Within rev-vdW-DF2, Mo(NH3)F5* rearrangement to Mo(NH2)(HF)F4* over Mo/N-terminated β-Mo2N(001) (remark: a reactant or product has no intact minimum; further bonds break past the saddle) is found to have a N-H distance in the transition state (breaking bond) of 1.17 Å, a F-H distance in the transition state (forming bond) of 1.27 Å, a magnitude of the transition state's imaginary frequency (rigid slab) of 334 cm-1, a net Bader charge on the adsorbate in the transition state of -1.53 e and a zero-point correction to the forward barrier of -0.16 eV.
Within rev-vdW-DF2, hydrogen transfer from adsorbed Ta(CH3)(NH2)Cl2 to the N-terminated ε-TaN(10-11) surface to form adsorbed Ta(CH3)(NH)Cl2 is found to have a N-H distance in the transition state (breaking bond) of 1.39 Å, a magnitude of the transition state's imaginary frequency (rigid slab) of 1498 cm-1, a net Bader charge on the adsorbate in the transition state of -0.36 e and a zero-point correction to the forward barrier of -0.14 eV.